DFT results

With rev-vdW-DF2, we obtain for WReS4 (P-6m2) an atomic volume of 17.8 Å³ per atom.